Simulation summary

* AlB4N5 (#82): PET-OMAD-S (machine-learned potential) incompressibility 319 GPa
* MgSeTe2Zn2 (#156): PET-MAD-S 1.6 (machine-learned potential) incompressibility 44 GPa
* La4S2SeTe3 (#6): rVV10 incompressibility 28 GPa
* Mg3S2Se2Te2Zn3 (#1): MACE-MPA-0 (machine-learned potential) incompressibility 47 GPa
* AgAsNa2S4 (#82): PBEsol incompressibility 31 GPa
* CdLa3Zn (#63): PBEsol incompressibility 35 GPa
* IrSc2Sn (#123): PBEsol incompressibility 102 GPa
* F2HLi3 (#71): PBEsol incompressibility 59 GPa
* Hf2N6Ti3Zr (#12): PET-OMat-S (machine-learned potential) incompressibility 250 GPa
* Ti4MoRu3 (P4/mmm): PBEsol incompressibility 221 GPa
* Cl5Cs2ISi (#107): PET-MAD-S 1.6+D3(BJ) (machine-learned potential) incompressibility 13 GPa
* CaAg2GaGe (I4mm): MACE-MPA-0 (machine-learned potential) incompressibility 55 GPa